Simulation summary

6R-calcium disilicide, substitutional Na impurity at the Ca site (NaCa), 1 of 8 replaced
functional: SevenNet-0 (machine-learned potential)
substitution energy: 1.11 eV

tetragonal W4C3 (I4/mmm), substitutional Si impurity at the C site (SiC) (site 2 of 2), 1 of 15 replaced
functional: HSE06
substitution energy: 3.48 eV

tetragonal Sc5FeZn4 (P4/mmm), substitutional Al impurity at the Zn site (AlZn) (next to 8 Sc and 6 Zn), 1 of 16 replaced
functional: PBEsol
substitution energy: -0.16 eV

tetragonal Pt3Al (P4/mbm), substitutional Mn impurity at the Al site (MnAl), 1 of 8 replaced
functional: MACE-MPA-0 (machine-learned potential)
substitution energy: 1.60 eV

Sb4STe5, P substituting for Te (site 3 of 3) in a sheet, 1 in 10
functional: MACE-MPA-0 (machine-learned potential)
substitution energy: 1.12 eV

orthorhombic Ca2In8Sn (Cmmm), substitutional Pb impurity at the In site (PbIn) (site 3 of 3), 1 of 24 replaced
functional: PBEsol
substitution energy: 0.09 eV

monoclinic LiCdInSe3 (Cm), substitutional P impurity at the Se site (PSe) (next to 1 Cd, 2 In and 1 Li), 1 of 18 replaced
functional: r²SCAN
substitution energy: 2.37 eV

D03 Cu3Al, substitutional Au impurity at the Al site (AuAl), 1 of 8 replaced
functional: PBEsol
remark: doubtful
substitution energy: 0.80 eV